Simulation summary

At the HISS level, a neutral Cs interstitial in CsVS2O8 (P-3) (36-atom cell) shows a theoretical occupied-unoccupied gap of 0.056 eV, a net μ_spin per cell of 7 Bohr magnetons and a max. atomic spin moment m_s of 1.915 Bohr magnetons.